Calculated properties

RPBE run on single Bi atom adsorbed at a close-packed step of Rh(100) (remark: the same calculation in r2SCAN+rVV10 missed its lab check on barriers) finished: hopping activation energy on the upper side of the step, on the terrace = 0.783 eV, activation energy for adatom hopping along the foot of the step = 0.448 eV, downhill hopping barrier across the step, from the upper edge = 1.099 eV, Schwoebel barrier for hopping over the step edge (descent saddle less terrace saddle) = 0.372 eV, activation energy for step descent via the exchange mechanism, starting at the upper edge = 1.378 eV, ΔEES for the exchange mechanism, ETS(descent) − ETS(terrace) = 0.651 eV